Within r2SCAN+D3(BJ)-ATM, ordered Mg₀.₅Zn₀.₅Se₀.₅S₀.₅ (Cc) is found to have a direction-averaged optical dielectric constant of 4.854 and a direction-averaged n(0) of 2.203.

Within DFT (r2SCAN), KLiZnTe₂ (Cm) (remark: doubtful) is found to have a direction-averaged optical dielectric constant of 5.468 and a direction-averaged n(0) of 2.338.

SrLiBi (P63/mmc) was studied in DFT (PBEsol) (remark: doubtful), where its direction-averaged optical dielectric constant equals 13.37 and its direction-averaged n(0) equals 3.657.

K2SF4Cl2 (I4/m) was studied in DFT (PBEsol), where its direction-averaged optical dielectric constant equals 2.696, its direction-averaged n(0) equals 1.642 and its double refraction (n_e − n_o) equals 0.348.

LaAuO₃ (Ama2) was studied in DFT (r2SCAN), where its direction-averaged optical dielectric constant equals 5.257 and its direction-averaged n(0) equals 2.293.

Within DFT (PBEsol), Ag₂HgBr₂I₂ (P1) (remark: doubtful) is found to have a direction-averaged optical dielectric constant of 5.502 and a direction-averaged n(0) of 2.345.

Within DFT (PBEsol), Cs₂Hg₃Pb₂S₈ (P1̄) (remark: doubtful) is found to have a direction-averaged optical dielectric constant of 7.464 and a direction-averaged n(0) of 2.732.

Within DFT (PBEsol), ordered Mg₀.₅Cd₀.₅In₂O₄ (F4̄3m) is found to have a direction-averaged optical dielectric constant of 4.514, an average κ_L at room temperature of 13.11 W/(m·K), a κ_l,avg (300 K, no isotope scattering) of 13.20 W/(m·K), a direction-averaged n(0) of 2.124 and a double refraction (n_e − n_o) of 0.000.

KTe (Pbam) was studied in SG4 (remark: doubtful), where its direction-averaged optical dielectric constant equals 8.219 and its direction-averaged n(0) equals 2.867.

In2AlGaTe4 (P1) was studied in DFT (r2SCAN) (remark: doubtful), where its direction-averaged optical dielectric constant equals 11.66 and its direction-averaged n(0) equals 3.415.

Na₂SrBr₄ (C2/m) was studied in DFT (r2SCAN), where its direction-averaged optical dielectric constant equals 2.690 and its direction-averaged n(0) equals 1.640.

ordered Ba₀.₂Sr₀.₄Ca₀.₄O (C2/m) was studied in DFT (PBEsol), where its direction-averaged optical dielectric constant equals 4.004 and its direction-averaged n(0) equals 2.001.

Rb2SCl4I2 (I4/mmm) was studied in DFT (r2SCAN) (remark: doubtful), where its direction-averaged optical dielectric constant equals 6.811 and its direction-averaged n(0) equals 2.610.

K₂HfBr₆ (C2/m) was studied in DFT (PBEsol), where its direction-averaged optical dielectric constant equals 3.482 and its direction-averaged n(0) equals 1.866.

Within DFT (PBEsol), Sr₂Nb₂S₇ (Cmc2₁) (remark: doubtful) is found to have a direction-averaged optical dielectric constant of 13.89 and a direction-averaged n(0) of 3.727.

InAl₂Ga₃N₆ (P1) was studied in DFT (r2SCAN), where its direction-averaged optical dielectric constant equals 5.222 and its direction-averaged n(0) equals 2.285.

ordered ZnSe₀.₆S₀.₂Te₀.₂ (Cm) (under biaxial strain of +2% in the (001) plane) was studied in DFT (PBEsol) (remark: doubtful), where its direction-averaged optical dielectric constant equals 7.652 and its direction-averaged n(0) equals 2.766.

Sr₂AlTaO₆ (C2/m) was studied in DFT (PBEsol), where its direction-averaged optical dielectric constant equals 4.405 and its direction-averaged n(0) equals 2.099.

Within HLE16, CsLi3Cl4 (Cmmm) is found to have a direction-averaged optical dielectric constant of 2.273 and a direction-averaged n(0) of 1.508.

γ-CuI (F4̄3m) was studied in DFT (PBEsol) (remark: doubtful), where its direction-averaged optical dielectric constant equals 6.701 and its direction-averaged n(0) equals 2.589. When CuI (F-43m) is measured, the electronic permittivity is 5.5 (optical dielectric constant) and the refractive index is 2.346 (at 589 nm, 298 K).

Within DFT (PBEsol), Li₂TiO₃ (Cmmm) is found to have a direction-averaged optical dielectric constant of 5.012 and a direction-averaged n(0) of 2.239.

K₃PbSe₃ (C2/m) was studied in DFT (r2SCAN) (remark: doubtful), where its direction-averaged optical dielectric constant equals 5.089 and its direction-averaged n(0) equals 2.256.

Ba₂SrTiSn₂O₉ (P3̄m1) was studied in DFT (PBEsol), where its direction-averaged optical dielectric constant equals 5.013, its direction-averaged n(0) equals 2.239 and its double refraction (n_e − n_o) equals -0.017.

Within r2SCAN+D3(BJ), LaAuS₂O (P2₁) is found to have a direction-averaged optical dielectric constant of 6.491 and a direction-averaged n(0) of 2.548.

ordered K₀.₅Na₀.₅InBr₂ (P2/m) was studied in EV93, where its direction-averaged optical dielectric constant equals 3.558 and its direction-averaged n(0) equals 1.886.

SrCaGaSbO6 (I-4) was studied in DFT (LDA), where its direction-averaged optical dielectric constant equals 4.336, its direction-averaged n(0) equals 2.082 and its double refraction (n_e − n_o) equals 0.014.

ordered Cs₀.₇₅Rb₀.₂₅NaSe₀.₅Te₀.₅ (I4mm) was studied in DFT (r2SCAN), where its direction-averaged optical dielectric constant equals 3.823, its direction-averaged n(0) equals 1.955 and its double refraction (n_e − n_o) equals -0.010.

InGaS2 (P21/m) was studied in DFT (r2SCAN), where its direction-averaged optical dielectric constant equals 6.520 and its direction-averaged n(0) equals 2.554.

Within DFT (r2SCAN), ordered Cd₀.₅Hg₀.₅S (C2) (remark: doubtful) is found to have a direction-averaged optical dielectric constant of 7.733 and a direction-averaged n(0) of 2.781.

Within N12, ordered KBeP₀.₅As₀.₅ (P6̄m2) (remark: doubtful) is found to have a direction-averaged optical dielectric constant of 6.618 and a direction-averaged n(0) of 2.573.

Within DFT (PBEsol), MgZr₂O₅ (Cmcm) is found to have a direction-averaged optical dielectric constant of 4.017 and a direction-averaged n(0) of 2.004.

Within DFT (PBEsol), LaInSe₂ (Pmn2₁) (remark: doubtful) is found to have a direction-averaged optical dielectric constant of 13.31, an average κ_L at room temperature of 1.588 W/(m·K), a κ_l,avg (300 K, no isotope scattering) of 1.594 W/(m·K) and a direction-averaged n(0) of 3.648.